Calculated properties

[r²SCAN] EuMn2As2 [P-3m1, No. 164], (10-12) slab, terminated by half a layer of Eu over Mn: mean specific surface energy = 0.89 J/m², average isotropic surface stress (positive = tensile) = 0.0 N/m
[r²SCAN] La3InO3 [C2/m, No. 12], (100) slab, terminated by O over O and La: average surface stress (fxx + fyy)/2 (positive in tension) = 0.5 N/m
[r2SCAN+rVV10] wurtzite HgSe [P6_3mc, No. 186], (21-30) slab, terminated by HgSe over HgSe: average surface stress (fxx + fyy)/2 (positive in tension) = 0.1 N/m
[r2SCAN with HSE06 band edges] ZnBeSe2 [I-42d, No. 122], Se self-interstitial (Se(i)): zero-phonon line energy E_ZPL for capture of an electron by the defect with charge +1 = 3.04 eV, structural relaxation energy after a defect of charge +1 captures an electron = 0.33 eV, mean phonon energy ħω for electron capture at q = +1 = 31 meV, Huang–Rhys factor (lower bound) for electron capture in the +1 charge state = 10.5, classical electron capture barrier ΔEb (initial charge +1) = 5.59 eV, emission maximum assuming radiative electron capture by a center of charge +1 = 2.71 eV
[r2SCAN with HSE06 band edges] zircon-type LuVO4 [I4_1/amd, No. 141], vanadium self-interstitial: number of singly occupied orbitals in the +5 charge state = 0.00, number of singly occupied orbitals in the +4 charge state = 1, number of singly occupied orbitals in the +3 charge state = 2, number of singly occupied orbitals in the +2 charge state = 3, number of singly occupied orbitals in the +1 charge state = 2
[r2SCAN+rVV10] rhombohedral Bi2Te3, (01-111) slab, terminated by Te (out of BiTe) over Bi (out of BiTe) and Te: vertical relaxation of surface tellurium (negative towards the centre of the slab) = -0.08 angstrom
[HSE] PdP2O6 [Pmna, No. 53], (001) slab, terminated by half a layer of O over 2 O and PdP2, from the bulk band edges: CBM depth below vacuum = 5.41 eV
[r2SCAN+rVV10 with HSE06 band edges] δ-GeS2, As substitutional on Ge (As(Ge)), defect formation energy minimized over growth conditions: defect formation enthalpy with the Fermi energy at midgap = 1.18 eV
[r2SCAN+rVV10 with HSE06 band edges] 1T-HfS2 [P-3m1], Ti on Hf's site, in the growth that favours it most: E_f(q = +2, EF = E_VBM) = 1.06 eV, E_f(q = 0, EF = E_VBM) = 0.25 eV, E_f(q = -1, EF = E_VBM) = 1.78 eV, E_f(q = -2, EF = E_VBM) = 4.05 eV
[r²SCAN] Ti3VN4 [Pm-3m, No. 221], Ti–V antisite pair, charge: 0: total energy change on exchanging the positions of two nearby atoms = 0.32 eV
[r2SCAN with HSE06 band edges] KSi2P3 [C2/c], interstitial K, in the growth that favours it most: E_f(q = +1, EF = E_VBM) = 0.52 eV, E_f(q = 0, EF = E_VBM) = 2.16 eV
[r2SCAN with HSE06 band edges] Cu2HgSiSe2S2 [Fmm2, No. 42], vanadium substitutional on Cu, defect formation energy minimized over growth conditions (remark: further charges may be stable): E_f(q = +2, EF = E_VBM) = 0.48 eV, E_f(q = +1, EF = E_VBM) = 1.09 eV
[HSE] double perovskite NaLa2IrO6, (010) slab, terminated by O over O and La, from the bulk band edges: ionization potential = 5.44 eV
[r2SCAN with HSE06 band edges] 4H-SiC [P6_3mc, No. 186], Co at an interstitial site (Co(i)), defect formation energy minimized over growth conditions: defect formation enthalpy with the Fermi energy at midgap = 5.15 eV
[HSE] zincblende InP, S-Sn pair (S(P)–Sn(In)): Eb (energy released on pairing) for S(P)[+] + Sn(In)[+] -> (S(P)–Sn(In))[2+] = -0.57 eV, Eb (energy released on pairing) for S(P)[+] + Sn(In)[+] + 2 e⁻ -> (S(P)–Sn(In))[0] = -0.08 eV
[r2SCAN with HSE06 band edges] orthopyroxene MgGeO3, Sb substitutional on Ge (Sb(Ge)), Wyck. 8c, x/a = 0.04, y/b = 0.73, z/c = 0.65: number of singly occupied orbitals in the +1 charge state = 0.00, number of singly occupied orbitals in the 0 charge state = 1, number of singly occupied orbitals in the -1 charge state = 0.00
[r2SCAN with HSE06 band edges] BaBiSbO6 [P-31c, No. 163], Nd substitutional on Bi (Nd(Bi)), chemical potential limit: equilibrium with host decomposition phases: defect formation enthalpy with the Fermi energy at midgap = 3.83 eV
[r²SCAN] normal spinel MgAl2O4, (110) slab, terminated by half a layer of Al over O: surface energy σ = 2.09 J/m² [experiment: MgAl2O4 (spinel, Fd-3m): mean surface energy 1.8 J/m² (surface enthalpy, average over faces, derived indirectly, oxide melt solution calorimetry)]
[r2SCAN+rVV10] CaLa2Se3 [P-3m1, No. 164], (0001) slab, terminated by half a layer of Ca over Se: electron work function = 2.70 eV
[r²SCAN] Y2Co3Si5 [C2/c, No. 15], (010) slab, terminated by Si over Si and Y2Co2: electron work function = 3.97 eV
[r2SCAN+rVV10 with HSE06 band edges] Rb2Pt3S4 [Fmmm], P on S's site: number of singly occupied orbitals in the +1 charge state = 0.00, number of singly occupied orbitals in the 0 charge state = 1, number of singly occupied orbitals in the -1 charge state = 0.00
[r²SCAN] GeV4Se8 [I-4m2, No. 119], (101) slab, terminated by V over 2 Se: electron work function = 4.20 eV
[r2SCAN with HSE06 band edges] 3C-GaP, O substitutional on P (O(P)), defect formation energy minimized over growth conditions: E_f(q = +1, EF = E_VBM) = 1.14 eV, E_f(q = 0, EF = E_VBM) = 2.34 eV, E_f(q = -1, EF = E_VBM) = 3.97 eV
[r2SCAN+rVV10] BiO(NO3) [Pcca, No. 54]: single-layer electron affinity = 5.48 eV, out-of-plane distance between a layer's outermost nuclei = 9.21 angstrom, relaxation strain of the exfoliated layer = -1.0 %, bulk layer spacing d = 9.22 angstrom, distance of closest approach between atoms of different layers = 2.82 angstrom